orthorhombic GeSi$_2$O$_6$ [C222], +2% uniaxial strain along [100] by GGA-PBE → calculated smallest direct gap 4.379 eV